First-principles data

| Crystal | Symmetry | Case | Method | Result |
|---|---|---|---|---|
| tin(II) oxide | Pmn2_1, no. 31 | two-dimensional crystal, N = 2 layers | PBE+D3(BJ) | mean nearest-neighbour (NN) spacing 2.151 Å; thickness between the outermost atoms 8.435 Å; average spacing between adjacent layers 5.760 Å |
| ordered Ga0.8Al0.2P | R3m, no. 160 | (11-20) facet, 3.8 Å slab | DFT (LDA) | mean nearest-neighbour (NN) spacing 2.268 Å; extent of the slab's atomic coordinates along the surface normal 2.358 Å; shortest interatomic distance d_min 2.263 Å |
| WC-type niobium(III) nitride | P-6m2, no. 187 | (11-20) facet, 5.9 Å slab | DFT-PBE | mean nearest-neighbour (NN) spacing 2.118 Å; extent of the slab's atomic coordinates along the surface normal 4.233 Å; shortest interatomic distance d_min 2.056 Å |
| cobalt monoselenide | P6_3/mmc, no. 194 | (11-20) facet, 7.1 Å slab | DFT-PBEsol | mean nearest-neighbour (NN) spacing 2.302 Å; extent of the slab's atomic coordinates along the surface normal 7.108 Å; shortest interatomic distance d_min 2.302 Å |
| NiPtSi2 | Pmc2_1, no. 26 | (010) facet, 17.4 Å slab | DFT-PBEsol | mean nearest-neighbour (NN) spacing 2.315 Å; extent of the slab's atomic coordinates along the surface normal 16.04 Å; shortest interatomic distance d_min 2.260 Å |
| ReMoS4 | Pmma, no. 51 | two-dimensional crystal, N = 2 layers | PBE+D3(BJ) | mean nearest-neighbour (NN) spacing 2.389 Å; thickness between the outermost atoms 9.346 Å; average spacing between adjacent layers 6.049 Å |
| beta-MgAgSb | - | (100) facet, 11.1 Å slab | DFT-PBE | mean nearest-neighbour (NN) spacing 2.849 Å; extent of the slab's atomic coordinates along the surface normal 10.16 Å; shortest interatomic distance d_min 2.787 Å |
| B20 rhodium monogermanide | P2_13, no. 198 | (001) facet, 7.3 Å slab | DFT-PBEsol | mean nearest-neighbour (NN) spacing 2.478 Å; extent of the slab's atomic coordinates along the surface normal 5.522 Å; shortest interatomic distance d_min 2.450 Å |
| MoOS | Cmmm | (100) surface, 13.8 Å film | DFT-PBE | mean nearest-neighbour (NN) spacing 2.083 Å; extent of the slab's atomic coordinates along the surface normal 13.15 Å; shortest interatomic distance d_min 1.836 Å |
| GaTi2As3 | P-6m2, no. 187 | (11-20) facet, 3.6 Å slab | DFT-PBE | mean nearest-neighbour (NN) spacing 2.552 Å; extent of the slab's atomic coordinates along the surface normal 2.360 Å; shortest interatomic distance d_min 2.496 Å |
| InGa2P2As | Imm2 | (010) surface, 6.0 Å film | DFT-PBEsol | mean nearest-neighbour (NN) spacing 2.419 Å; extent of the slab's atomic coordinates along the surface normal 4.599 Å; shortest interatomic distance d_min 2.354 Å |
| Ga2In2K | I4/mmm, no. 139 | (100) facet, 4.6 Å slab | DFT-PBEsol | mean nearest-neighbour (NN) spacing 2.813 Å; extent of the slab's atomic coordinates along the surface normal 3.017 Å; shortest interatomic distance d_min 2.492 Å |
| ilmenite-type lithium metatantalate | - | (0001) facet, 4.8 Å slab | DFT-PBE | mean nearest-neighbour (NN) spacing 1.941 Å; extent of the slab's atomic coordinates along the surface normal 3.135 Å; shortest interatomic distance d_min 1.937 Å |
| Cs6O2ICl | P-6m2, no. 187 | (11-20) facet, 12.2 Å slab | DFT-PBE | mean nearest-neighbour (NN) spacing 3.001 Å; extent of the slab's atomic coordinates along the surface normal 11.80 Å; shortest interatomic distance d_min 2.744 Å |
| In3P2As | Imm2 | (100) surface, 6.3 Å film | DFT (r2SCAN) | mean nearest-neighbour (NN) spacing 2.552 Å; extent of the slab's atomic coordinates along the surface normal 4.804 Å; shortest interatomic distance d_min 2.518 Å |
| ordered Zr0.5Ti0.5O2 | C2/m, no. 12 | (110) facet, 7.3 Å slab | DFT-PBEsol | mean nearest-neighbour (NN) spacing 1.888 Å; extent of the slab's atomic coordinates along the surface normal 5.994 Å; shortest interatomic distance d_min 1.788 Å |
| Al5GaN6 | P31m, no. 157 | (10-10) facet, 9.4 Å slab | DFT-PBE | mean nearest-neighbour (NN) spacing 1.857 Å; extent of the slab's atomic coordinates along the surface normal 7.979 Å; shortest interatomic distance d_min 1.792 Å |
| Zn2CdTe3 | P3m1, no. 156 | (11-20) facet, 6.7 Å slab | DFT-PBE | mean nearest-neighbour (NN) spacing 2.666 Å; extent of the slab's atomic coordinates along the surface normal 5.108 Å; shortest interatomic distance d_min 2.615 Å |
| 2H-TaS2 | P63/mmc | sheet, 3 layers | PBE+D3(BJ) | mean nearest-neighbour (NN) spacing 2.468 Å; thickness between the outermost atoms 14.91 Å; average spacing between adjacent layers 5.882 Å |
| ordered Zr0.5Ti0.5Si | Pmn2_1, no. 31 | (100) facet, 7.5 Å slab | DFT-PBE | mean nearest-neighbour (NN) spacing 2.508 Å; extent of the slab's atomic coordinates along the surface normal 5.761 Å; shortest interatomic distance d_min 2.390 Å |
| IrSbS | Pmn2_1, no. 31 | (100) facet, 3.8 Å slab | DFT (LDA) | mean nearest-neighbour (NN) spacing 2.361 Å; extent of the slab's atomic coordinates along the surface normal 2.795 Å; shortest interatomic distance d_min 2.250 Å |
| Sn8CuAu | C222, no. 21 | (010) facet, 6.1 Å slab | DFT-PBE | mean nearest-neighbour (NN) spacing 2.768 Å; extent of the slab's atomic coordinates along the surface normal 2.752 Å; shortest interatomic distance d_min 2.748 Å |
| Sn4CuAu3 | P-3m1, no. 164 | (10-10) facet, 11.1 Å slab | DFT-PBEsol | mean nearest-neighbour (NN) spacing 2.688 Å; extent of the slab's atomic coordinates along the surface normal 9.527 Å; shortest interatomic distance d_min 2.581 Å |
| HgP4 | P21/c | (010) surface, 7.8 Å film | DFT (r2SCAN) | mean nearest-neighbour (NN) spacing 2.266 Å; extent of the slab's atomic coordinates along the surface normal 6.954 Å; shortest interatomic distance d_min 2.153 Å |
| Zn2BeS2Te | Imm2, no. 44 | (010) facet, 3.9 Å slab | DFT (r2SCAN) | mean nearest-neighbour (NN) spacing 2.217 Å; extent of the slab's atomic coordinates along the surface normal 4.761 Å; shortest interatomic distance d_min 2.113 Å |
| CuBa | P6_3/mmc, no. 194 | (10-10) facet, 11.6 Å slab | DFT-PBE | mean nearest-neighbour (NN) spacing 2.857 Å; extent of the slab's atomic coordinates along the surface normal 10.18 Å; shortest interatomic distance d_min 2.454 Å |
| ordered Mg0.5Zn0.5O | P3m1, no. 156 | (11-20) facet, 8.2 Å slab | DFT-PBEsol | mean nearest-neighbour (NN) spacing 1.924 Å; extent of the slab's atomic coordinates along the surface normal 6.579 Å; shortest interatomic distance d_min 1.868 Å |
| rhombohedral LaOF | R-3m | (11-20) surface, 8.0 Å film | DFT-PBEsol | mean nearest-neighbour (NN) spacing 2.351 Å; extent of the slab's atomic coordinates along the surface normal 6.092 Å; shortest interatomic distance d_min 2.284 Å |
| Cs2NF | - | (100) film, about 7 Å thick (on the ordered crystal's own axes), with Na for the outermost Cs | DFT-PBEsol | mean nearest-neighbour (NN) spacing 2.236 Å; thickness between the outermost atoms 4.508 Å; separation between a replacement atom and the closest atom in the rest of the thin film 2.345 Å |
| Mo2Nb | P-3m1, no. 164 | (0001) facet, 14.0 Å slab | DFT-PBE | mean nearest-neighbour (NN) spacing 2.672 Å; extent of the slab's atomic coordinates along the surface normal 12.49 Å; shortest interatomic distance d_min 2.476 Å |
| BiSbTe3 | Cm | sheet, 1 layer | PBE+D3(BJ) | mean nearest-neighbour (NN) spacing 2.882 Å; thickness between the outermost atoms 3.926 Å; lattice parameter a 4.313 Å; lattice parameter b 23.98 Å |
| AuLi2Mg3 | P-3m1, no. 164 | (10-10) facet, 16.1 Å slab | DFT-PBEsol | mean nearest-neighbour (NN) spacing 2.766 Å; extent of the slab's atomic coordinates along the surface normal 15.10 Å; shortest interatomic distance d_min 2.686 Å |